In-Ga-Zn oxide (amorphous, 10:1:1 metal atomic ratio), 6 Zn atoms, defect-free, quenched sample 5 by HSE06 on r²SCAN geometries (remark: such values missed their lab check; a learned potential made the glass) -> overall mean magnitude of the ⁶⁷Zn NMR quadrupolar coupling C_Q 20.9 MHz, average magnitude of C_Q(⁶⁷Zn) for the 3 Zn atoms bonded to 4 O 21.4 MHz, average magnitude of C_Q(⁶⁷Zn) for the 3 Zn atoms bonded to 5 O 20.4 MHz